DFT results

At the r2SCAN level, a Zn atom (bonded to 4 O; 2.99 Å from the defect) at an O vacancy (charge 0; the missing O was bonded to 2 In and 2 Zn; nearest metals Zn at 1.7 Å, In at 1.8 Å, In at 2.1 Å, Zn at 2.3 Å and Zn at 3.0 Å) in amorphous In-Zn oxide (In:Zn = 1:1) (remark: not checked against measurements; a learned potential made the glass; with the core hole its sign may differ) shows an initial-state zinc 1s core-electron binding energy minus its mean value in the film without defects of 0.15 eV and an initial-state contribution to the Zn 1s binding energy shift, referenced to the same atom with no defect present of -0.10 eV.
According to r2SCAN, a Zn atom (bonded to 4 O; 2.72 Å from the defect) at an O vacancy holding two H (charge 0; as two H on metals; the missing O was bonded to 2 In and 1 Ga; nearest metals In at 1.8 Å, Ga at 2.0 Å, In at 2.9 Å, Zn at 3.1 Å and In at 3.3 Å) in a-InGaZnO (In:Ga:Zn = 3:1:1) (remark: not checked against measurements; a learned potential made the glass; includes a lasting rearrangement of the glass; with the core hole its sign may differ) has an initial-state zinc 1s core-electron binding energy minus its mean value in the film without defects of -0.28 eV and an initial-state contribution to the Zn 1s binding energy shift, referenced to the same atom with no defect present of 0.20 eV.
According to r2SCAN, a Zn atom (bonded to 3 O; to 5 O without the defect; 2.73 Å from the defect) at an O vacancy holding one H (charge -1; as H on metal; the missing O was bonded to 2 In, 1 Ga and 1 Zn; nearest metals In at 1.7 Å, Ga at 2.0 Å, In at 2.4 Å, Zn at 2.7 Å and Zn at 3.4 Å) in low-density non-crystalline InGaZnO4 (mass density 4.75 g/cm³) (remark: not checked against measurements; a learned potential made the glass; it may ionize in a larger cell; metals trap two of the electrons, and in HSE06 such forms are almost never as stable as charge +1; without the cell's charged background, about 0.2 eV higher per unit of positive charge; with the core hole its sign may differ) has an initial-state zinc 1s core-electron binding energy minus its mean value in the film without defects of 0.78 eV and an initial-state contribution to the Zn 1s binding energy shift, referenced to the same atom with no defect present of 0.53 eV.
According to r2SCAN, a Zn atom (bonded to 3 O; to 4 O without the defect; 2.43 Å from the defect) at an O vacancy holding one H (charge +1; as H on metal; the missing O was bonded to 5 Zn; nearest metals Zn at 2.1 Å, Zn at 2.1 Å, Zn at 2.4 Å, Zn at 2.4 Å and Zn at 2.8 Å) in amorphous gallium zinc oxide with an atomic Ga:Zn ratio of 1:5 (remark: not checked against measurements; a learned potential made the glass; without the cell's charged background, about 0.2 eV higher per unit of positive charge; with the core hole its sign may differ) has an initial-state zinc 1s core-electron binding energy minus its mean value in the film without defects of 1.11 eV and an initial-state contribution to the Zn 1s binding energy shift, referenced to the same atom with no defect present of 0.94 eV.
According to r2SCAN, a Zn atom (bonded to 3 O; to 4 O without the defect; 2.24 Å from the defect) at an O vacancy (charge +2; the missing O was bonded to 4 Zn; nearest metals Zn at 2.2 Å, Zn at 2.2 Å, Zn at 2.3 Å, Zn at 2.6 Å and In at 2.9 Å) in amorphous indium zinc oxide with an atomic In:Zn ratio of 1:5 (remark: not checked against measurements; a learned potential made the glass; without the cell's charged background, about 0.2 eV higher per unit of positive charge; with the core hole its sign may differ) has an initial-state zinc 1s core-electron binding energy minus its mean value in the film without defects of 0.72 eV and an initial-state contribution to the Zn 1s binding energy shift, referenced to the same atom with no defect present of 0.67 eV.
According to r2SCAN, a Zn atom (bonded to 4 O; 3.55 Å from the defect) at an O vacancy holding one H (charge +1; as H on metal; the missing O was bonded to 1 In and 2 Ga; nearest metals Ga at 1.6 Å, In at 2.5 Å, Ga at 2.8 Å, Ga at 2.8 Å and In at 3.2 Å) in a-InGaZnO (In:Ga:Zn = 2:3:1) (remark: not checked against measurements; a learned potential made the glass; includes a lasting rearrangement of the glass; without the cell's charged background, about 0.2 eV higher per unit of positive charge; with the core hole its sign may differ) has an initial-state zinc 1s core-electron binding energy minus its mean value in the film without defects of 0.51 eV and an initial-state contribution to the Zn 1s binding energy shift, referenced to the same atom with no defect present of 0.13 eV.
At the r2SCAN level, a Zn atom (bonded to 4 O; 3.91 Å from the defect) at interstitial H (charge +1; as a hydroxyl; nearest metals Ga at 2.6 Å, In at 2.7 Å, In at 2.8 Å, In at 2.9 Å and Zn at 3.3 Å) in amorphous In-Ga-Zn oxide (In:Ga:Zn = 5:1:6) (remark: not checked against measurements; a learned potential made the glass; without the cell's charged background, about 0.2 eV higher per unit of positive charge; with the core hole its sign may differ) shows an initial-state zinc 1s core-electron binding energy minus its mean value in the film without defects of 0.12 eV and an initial-state contribution to the Zn 1s binding energy shift, referenced to the same atom with no defect present of 0.09 eV.
At the r2SCAN level, a Zn atom (bonded to 4 O; 3.27 Å from the defect) at an O vacancy (charge 0; the missing O was bonded to 3 Ga; nearest metals Ga at 1.4 Å, Ga at 2.2 Å, Ga at 2.8 Å, Zn at 3.3 Å and Ga at 3.3 Å) in amorphous gallium zinc oxide with an atomic Ga:Zn ratio of 2:1 (remark: not checked against measurements; a learned potential made the glass; with the core hole its sign may differ) shows an initial-state zinc 1s core-electron binding energy minus its mean value in the film without defects of 0.09 eV and an initial-state contribution to the Zn 1s binding energy shift, referenced to the same atom with no defect present of 0.03 eV.